1. Ga2PrCa (space group Amm2, #38): r2SCAN projected density of states (PDOS) of Pr d orbitals at the Fermi energy 0.84 per eV per Pr atom